Simulation summary

DD-RSH-CAM run on RbZnSb in P63/mmc finished: calculated Eg (DD-RSH-CAM) = 1.47 eV